Computed values

rhombohedral Ta5C3P2 (space group #166), +3% uniaxial strain along [0001] | r2SCAN meta-GGA | theoretical band gap: 0.0 eV